Computed values

Crystal	Case	Theory	Remark	Result
single Mo adatom on clean TiN(100)	-	r²SCAN+rVV10	this method missed its lab check on metal adatoms; the program warned about an electronic state; functionals disagree on its spin	adsorption energy relative to the free atom (negative = bound) -1.993 eV
an adlayer of atomic O on Al-terminated Al3Ti(110)	1.4 nm² cell	rev-vdW-DF2	not checked against measurements; the surface itself rearranges; lies above a mixture of thinner and denser layers in rev-vdW-DF2	mean formation energy per adsorbate at 8.6 per nm², against O2(g) -4.27 eV; mean formation energy per adsorbate at 10.7 per nm², against O2(g) -4.35 eV